Calculated properties

With GW (G₀W₀@r²SCAN), we obtain for monoclinic PbLu₅Y₆O₁₈ (Pm) (start: r²SCAN) a calculated energy gap of 2.38 eV. Calculations on HfTi4Ni15 (P63/mmc) with r2SCAN yield a bulk modulus K of 210 GPa. With r2SCAN, we obtain for hexagonal ScZr₂NbN₄ (P6₃/mmc) a bulk modulus K of 263 GPa. With r²SCAN+U, we obtain for monoclinic Ag₂V₂O₇ (C2/c) an atomic volume of 15.5 Å³/atom. Calculations on a P dopant on a S site (P_S) in orthorhombic RbZn₃GaS₅ (P222₁) with r²SCAN, against HSE06's band edges yield a distance of the deepest charge transition level from the closer band edge of 0.67 eV, an acceptor level above the VBM of 0.67 eV and a classical energy barrier to non-radiative capture at the defect of 0.76 eV. With r2SCAN, we obtain for orthorhombic Dy₂Ru₂GaSi₃ (Amm2) a shear modulus of elasticity of 79 GPa and an elastic modulus of 197 GPa. Calculations on triclinic Mn₁₂P₂₃N (P1) with r2SCAN yield an atomic volume of 13.5 Å³/atom. Calculations on monoclinic Zr₄As₂O₁₃ (C2) with r2SCAN yield a volumetric mass density of 4.39 g/cm^3, an E_hull (compound itself excluded from the hull) of 164 meV atom⁻¹ and a cohesive energy Ec of 6.15 eV/atom. Calculations on the (100) surface of Ta2VO6 (P42/mnm) with r2SCAN yield a γ_surf of 1.42 J/m². With r2SCAN, we obtain for NaNbO2 (P63/mmc) an E_form of -2.47 eV/atom. With r2SCAN, we obtain for monoclinic Zr₁₉Te₂₀ (Pm) a net spin moment of 0.00 μ_B/atom. With r2SCAN, we obtain for tetragonal Zr₂AlSi₂ (P4/mbm) a net spin moment of 0.00 μ_B/atom. Calculations on CsCuAl2S4 (Ima2) with r2SCAN yield a calculated energy gap of 3.04 eV. Calculations on the (011) orthorhombic PtSi₂ surface (Pnnm) (slab: large) with BEEF-vdW, on RPBE's structures yield an adsorption energy ΔE_H calculated with the BEEF-vdW functional of 0.12 eV, an adsorption energy ΔE_ads of CO calculated with the BEEF-vdW functional of -0.87 eV and a difference in adsorption energies (H minus CO) at the BEEF-vdW level of 0.99 eV. Calculations on the (001) monoclinic ordered PtGe₀.₅Si₀.₅ surface (P2₁/m) with PBEsol yield a work function Φ of 4.65 eV. With PBEsol, we obtain for a He interstitial (Heᵢ) in moganite (SiO₂) (C2/c) a binding energy of an extra helium atom to the host lattice of -0.29 eV, a change in cell volume induced by one extra helium atom of 10.0 Å³ and a Δμ_tot of the cell upon incorporation of a single He atom of 0.00 μB. With r2SCAN, we obtain for a H interstitial (Hᵢ) in tetragonal Ti₄NbN₅ (I4/m) a binding energy of an extra hydrogen atom to the host lattice of -2.42 eV, a change in cell volume induced by one extra hydrogen atom of 4.1 Å³ and a Δμ_tot of the cell upon incorporation of a single H atom of 0.00 μB. With r2SCAN, we obtain for hexagonal YbNiP (P6₃/mmc) (remark: the magnetic order is undecided) a net spin moment of 0.07 μ_B/atom. With r²SCAN+rVV10, we obtain for rhombohedral CrZr₆Cl₁₂ (R-3) an E_form of -1.85 eV/atom. With HSE06, as a correction to r²SCAN+rVV10, we obtain for the (001) triclinic Sn₃(SO₄)₂(SeO₄)₄ surface (P-1) a HSE06 ionisation potential (IP) of 10.52 eV and a depth of the HSE06 conduction band edge below the vacuum level at the most stable surface of 6.25 eV. Calculations on trigonal Sc₂HfFe₅Co (P-3m1) with r2SCAN yield an average formation energy E_f for a vacancy set of 2.83 eV. With HSE06, on the structure from r²SCAN, of the electrons alone, at long wavelengths, we obtain for orthorhombic GdGaO₃ (Pnma) a n_max − n_min of 0.027 and an index of refraction (n) of 2.043. Calculations on monoclinic GdLuGaAlO₆ (P2₁) with HSE06 yield a calculated direct gap Eg^dir of 6.71 eV, a volumetric mass density of 8.25 g/cm^3 and an E_hull (compound itself excluded from the hull) of 41 meV atom⁻¹. With a learned potential, on slabs that it relaxed and DFT didn't, we obtain for ZnAu2SnTe4 (I-42m) (face: (0 0 1)) an average surface energy of the equilibrium crystal shape from slabs relaxed with a machine-learned potential rather than DFT of 0.31 J/m², a fractional contribution of the dominant facet family to the Wulff surface area, using MLFF-relaxed rather than DFT-relaxed slabs of 41 %, a flatness of the Wulff polyhedron based on surface slabs relaxed only with a machine-learned force field of 1.7, an elongation of the equilibrium crystal shape from slabs relaxed with a machine-learned potential rather than DFT of 1, a sphericity Ψ of the Wulff construction from slabs optimized with a machine-learned interatomic potential and not with DFT of 0.89 and a Wulff area fraction of {001} from slabs relaxed with a machine-learned potential and not with DFT of 41 %.